Computed values

Compound	Symmetry	System	Functional	Remark	Result
low-density amorphous SiO2	-	one CO2 molecule, at the minimum-energy site of one simulation cell, centre 2.93 Å from the closest atom of the guest-free glass, closest contact C···O = 2.94 Å	r²SCAN+rVV10	not checked against measurements; the glass is a bond-switching model	solution energy (from the free gas, negative if bound) -0.45 eV; zero-point correction to the solution energy 0.02 eV
TiSi2	Fddd	P bound to the Si vacancy, P coordinated by 5 Ti and 9 Si, vacancy formation energy included, P referenced to P2 gas and removed Si to elemental Si	RPBE on rescaled r²SCAN geometries	not checked against measurements	solution energy (without zero-point energy) -1.03 eV; solution energy (with zero-point energy from r2SCAN) -1.01 eV
NiAl	Pm-3m	H trapped at a vacancy of Ni, H next to 1 Ni, including the vacancy's formation, H taken from H2 gas, removed Ni referred to the pure element	r2SCAN meta-GGA	not checked against measurements	solution energy (without zero-point energy) 1.49 eV; solution energy (with zero-point energy) 1.54 eV
extra Zn atom in organosilicate glass (SiCOH) whose bridges are one-quarter CH2	-	net charge +2, Fermi energy at midgap, cell average over ground-state sites	HSE06 on r²SCAN geometries	not checked against measurements; the glass is a bond-switching model	solution energy (against a free Zn atom) 2.51 eV
amorphous SiOCN (hydrogen content 11 at.%, cell composition Si40O40N18C10H14)	-	one NH3 molecule, at the minimum-energy site of one simulation cell, centre 1.99 Å from the closest atom of the guest-free glass, closest contact N···H = 1.87 Å	PBE0-D3(BJ) on r²SCAN+rVV10 geometries	not checked against measurements; the glass is a bond-switching model	solution energy (from the free gas, negative if bound) -0.73 eV
CoSi	P213	C bound to the Co vacancy, C coordination: 2 Co + 4 Si, vacancy E_f included, reference states: C (diamond) and pure Co	r²SCAN+rVV10 on rescaled r²SCAN geometries	not checked against measurements	solution energy (without zero-point energy) 5.01 eV
glassy Si3N4	-	one N2 molecule, lowest-energy site in one cell, centered 2.52 Å from the nearest atom of the pristine glass, shortest N–N contact 2.39 Å	PBE0-D3(BJ) on r²SCAN+rVV10 geometries	not checked against measurements; a learned potential made the glass; for the intact gas, which may also react with the glass	solution energy (from the free gas, negative if bound) 1.11 eV
TiAlN2	I41/amd	Zn on Ti's site, an ordered alloy	RPBE on r²SCAN geometries	not checked against measurements	solution energy (against bulk Zn and bulk Ti) 3.30 eV
glassy HfSiO4	-	one Ne atom, at the minimum-energy site of one simulation cell, centre 3.21 Å from the closest atom of the guest-free glass, closest contact Ne···O = 3.21 Å	rev-vdW-DF2 on r²SCAN+rVV10 geometries	not checked against measurements; a learned potential made the glass	solution energy (from the free gas, negative if bound) -0.12 eV
a-C:H with a hydrogen content of 36 at.% (simulation cell C96H54)	-	one CO molecule, at the minimum-energy site of one simulation cell, centre 2.64 Å from the closest atom of the guest-free glass, closest contact O···H = 2.67 Å	r²SCAN on r²SCAN+rVV10 geometries	not checked against measurements; the glass is a bond-switching model; for the intact gas, which may also react with the glass	solution energy (from the free gas, negative if bound) -0.06 eV
NiSi	Pnma	Y on Si's site	r2SCAN meta-GGA	not checked against measurements	solution energy (against bulk Y and bulk Si) 1.17 eV
a-SiOC with 9% C and no H, with a single Ru interstitial	-	charge state 0, ground-state site in each structural model, averaged over models	r2SCAN meta-GGA	not checked against measurements; the glass is a bond-switching model	solution energy (against bulk Ru) 3.32 eV; solution energy (against a free Ru atom) -2.95 eV